DFT results

crystal; space group; system; theory; remark; E − E(C2/m, form 1) [meV atom⁻¹]
bismuth(I) iodide; F-43m; -; MACE-MPA-0 (machine-learned potential); doubtful: it includes the strain energy of another functional's geometry; 781.8
alpha-AuSe; C2/m; started as C2/m (form 2); r2SCAN+rVV10; doubtful: it includes the strain energy of another functional's geometry; -4.08